First-principles data

Q: What does r2SCAN+rVV10 give for the reaction HfCl4 → HfCl3* + Cl* at a full inhibitor layer of diethyl disulfide (bound by Et2S2 → 2 C2H5S*; 2.5 per nm²) on bare Ru(0001) (1.57 nm² cell) (remark: not checked against measurements; the inhibitors move aside, over an unknown barrier; the top may be a constrained point on the way into the layer)?
A: The transition-state energy referenced to the reactants at infinite separation is 0.12 eV, the activation energy Ea referenced to the adsorbed state is 0.95 eV and the shift of the transition-state energy by the inhibitor, inhibited less uninhibited surface, each at its best site is 2.94 eV.